Crystal, Symmetry, System, Theory, Remark, Result
BaEu2Cu6Al3, "C2/m, no. 12", +3.6% biaxial strain in the (010) plane, GGA-PBEsol, -, electronic DOS in a window of about ±0.4 eV centered on the Fermi energy 1.460 states/eV per atom; spin polarisation in the vicinity of the Fermi level 64.83 %; maximum spin magnetic moment on a single atom 6.795 μ_B; average in-plane stress (σxx + σyy)/2 (tensile > 0) 3.543 GPa
Y3PSb2, "P-3m1, no. 164", "+1.5% biaxial strain in the (0001) plane, other dimensions held", rev-vdW-DF2, -, electronic DOS in a window of about ±0.2 eV centered on the Fermi energy 0.162 states/eV per atom
ScIr2Hf, "Fm-3m, no. 225", -, r²SCAN+SOC, -, electronic DOS in a window of about ±0.2 eV centered on the Fermi energy 0.758 states/eV per atom
Co2AlGa2, "P-3m1, no. 164", -, LDA, -, electronic DOS in a window of about ±0.2 eV centered on the Fermi energy 0.772 states/eV per atom
MnCo2Fe8, "C2/m, no. 12", -, GGA-PBEsol, -, "density ρ 8.594 g/cm³; average nearest-neighbor distance 2.412 angstrom; unit cell dimension a 14.26 angstrom; cell parameter along the b axis 2.776 angstrom; cell parameter along the c axis 6.273 angstrom; ∠(a, c) of the conventional cell 105.4 deg"
Hf3VCo4, "P4/mmm, no. 123", -, r²SCAN, -, mean atomic volume 14.9 Å^3/atom
HfTaV2O6, "R3, no. 146", -, r²SCAN, -, net magnetization 0.10 μ_B/atom
chalcopyrite magnesium silicon arsenide, -, -3% biaxial strain in the (100) plane, HSE, -, E_onset (α = 10 μm⁻¹) 3.010 eV; reflectance at 589 nm 26.97 %; refractive index at 589 nm 3.161; extinction coefficient at 589 nm 0.001; refractive index at 193 nm 1.944; extinction coefficient at 193 nm 2.573
Xe (xenon), "Fm-3m, no. 225", -, HSE06+D3, -, median optical transition energy E_med 11.57 eV; energy relative to the body-centred cubic (bcc) structure -4.49 meV atom⁻¹
Ti2Cu3, I4/mmm, +2.25% shear strain between [001] and [100], LDA, doubtful, total energy per atom referenced to zero strain 1.540 meV atom⁻¹; shear stress 1.716 GPa
C8H18As2O4, C2/m, at 1 GPa, HSE06+D3, -, calculated band gap 5.49 eV
Y2PtZn, P4/mmm, on the lattice of Y2NiZn, HSE, -, electronic DOS in a window of about ±0.2 eV centered on the Fermi energy 0.455 states/eV per atom; mean Fermi velocity ⟨vF⟩ 5.419 10⁵ m/s; modulus of rigidity (Hill average) 46.96 GPa; Hill Young's modulus EH 121.8 GPa; C11 164.0 GPa; C12 73.08 GPa
TaCoNiAl, F-43m, -, HSE, -, calculated band gap 0.00 eV
CaAuLi3, "I4mm, no. 107", -, r²SCAN, -, density ρ 3.766 g/cm³; average nearest-neighbor distance 2.761 angstrom; unit cell dimension a 4.154 angstrom
AsOFCl2, P21/c, at 4 GPa, rev-vdW-DF2, -, calculated band gap 2.72 eV
Sb4SeS, "P-3m1, no. 164", -, rVV10, -, electronic DOS in a window of about ±0.4 eV centered on the Fermi energy 0.543 states/eV per atom